compound	space group	method	result
monoclinic Li4BeCl6	Cc	r²SCAN	field gradient Vzz (Be) 0.038 ×10²¹ V/m²; field gradient's asymmetry (Be) 0.38; quadrupole coupling size (Be) 0.048 MHz; highest NQR line (Be) 0.025 MHz
lizardite (Mg3Si2O5(OH)4)	P31m	r²SCAN+rVV10	field gradient Vzz (Mg) 0.65 ×10²¹ V/m²; field gradient's asymmetry (Mg) 0.56; quadrupole coupling size (Mg) 3.12 MHz; highest NQR line (Mg) 0.887 MHz; field gradient Vzz (Si) -2.04 ×10²¹ V/m²; field gradient's asymmetry (Si) 0.00